Computed values

Formula  Case  Theory  d(Al–C) for the bond formed by the reaction [Å]  Mayer bond order (MBO) of the Al–C bond created during the reaction
association complex formed by Ti(CH3)Cl3 and AlH(CH3)2 in the gas phase before they exchange ligands to yield TiHCl3 and Al(CH3)3  singlet spin state  ωB97X-D3(BJ)  3.90  0.00